DFT results

| Formula | Symmetry | Case | Method | Electron affinity χ [eV] |
|---|---|---|---|---|
| N2 Si1 Sr1 | P2_1/c | (010)-oriented surface, Sr termination above N, from the bulk band edges | r²SCAN | 0.40 |
| Ba1 K1 O4 P1 | Pnma | (101)-oriented surface, 2 O termination above K, from the bulk band edges | HSE06 | -0.23 |
| Cs2NaCo(CN)6 | P21/c | (10-1) surface, ending in N over N, C and C, from the bulk band edges | HSE06 | 1.71 |
| Gd4 Mo4 O11 | Pbam | (110)-oriented surface, 2 Mo termination above Mo2O2, from the bulk band edges | r²SCAN+U | 3.12 |
| LiReO4 | P-1 | (01-1) surface, ending in O over 2 O, from the bulk band edges | r²SCAN | 3.57 |
| La2 Ni1 O6 Ru1 | P2_1/c | (10-1)-oriented surface, 2 O termination above O, from the bulk band edges | r²SCAN | 4.00 |
| O4 Rh1 V1 | Cmcm | (112)-oriented surface, a half-occupied layer of O termination above a half-occupied layer of O and O, from the bulk band edges | HSE06 | 5.90 |
| Cd1 Hg2 Mg1 Se4 | I-42m | (110)-oriented surface, Hg2Se2 termination above MgCdSe2, from the bulk band edges | HSE06 | 5.21 |
| La2ScRhO6 | P21/c | (010) surface, ending in 2 O over La, from the bulk band edges | HSE06 | 2.01 |
| Na3 O11 P3 Th1 | P-1 | (001)-oriented surface, a half-occupied layer of O termination above Na, from the bulk band edges | r²SCAN | 1.70 |
| Bi3NbO7 | P-1 | (001) surface, ending in half a plane of Bi over O, from the bulk band edges | r²SCAN | 3.93 |
| Cu6 Se8 Sn1 W1 | F-43m | (110)-oriented surface, a half-occupied layer of Cu4Se4 termination above Cu2SnWSe4, from the bulk band edges | r²SCAN | 4.55 |